Simulation summary

crystal  symmetry  case  method  result
Ti3AlC  Pm-3m  Zn substituting for Ti, 1 in 24  r2SCAN+SOC  density of states within about 0.4 eV of the Fermi energy 0.616 states/eV per atom
Ru2Ni3PtAl6  P4/mmm  germanium replacing aluminum (site 1 of 3), 16.7% Ge-doped  LDA (VWN)  density of states within about 0.4 eV of the Fermi energy 0.424 states/eV per atom
Sn3Pt2S10  C2/m  2D sheet, 1L nanosheet  r2SCAN+rVV10  cleavage energy E_cl 0.27 J/m2
FePt4Pd  P4/mmm  (110) surface, 7.7 Å thick layer  vdW-DF2  net magnetization 0.66 μB/atom
ScHf2Zr4  R-3m  -  PET-OMAD-S (machine-learned potential)  wavenumber of the lowest-lying optical phonon at the Brillouin zone centre (negative if imaginary) 29.59 cm-1
As2Se3  C2/m  titanium replacing arsenic (3-fold site), 1 in every 12 substituted  HSE06 hybrid DFT  calculated energy gap between occupied and unoccupied states 1.068 eV; total spin magnetic moment of the cell 1 Bohr magnetons; largest atomic spin magnetic moment 0.864 Bohr magnetons
MgYSc2O  P4/mmm  neutral magnesium antisite on the yttrium site, 30 atoms per supercell, pure elements as reference  r2SCAN meta-GGA  defect formation energy 1.00 eV
Y5PtTe4  I4/mmm  (110) surface, 8.9 Å film  r2SCAN meta-GGA  work function Φ 3.09 eV